wurtzite AlN [P6_3mc, hexagonal], Ti substitutional on Al (TiAl), charge -1, spin 1, about C3v symmetry, nucleus: N with 3 Al at 1.83 to 1.85 Å and 1 Ti at 2.07 Å, 2.07 Å from the atom with the most spin, mean of 3 alike
functional: hybrid DFT (HSE06)
isotropic ¹⁴N hfcc: -1.95 MHz
nitrogen-14 anisotropic hyperfine parameter (A∥ − a)/2: 0.50 MHz
quadrupolar coupling constant CQ for nitrogen-14: -0.70 MHz
asymmetry parameter of the electric-field-gradient (EFG) tensor: 0.37
Voronoi spin population of the atom: 0.045 electrons
atomic s spin population ρs (PAW sphere): -0.001 electrons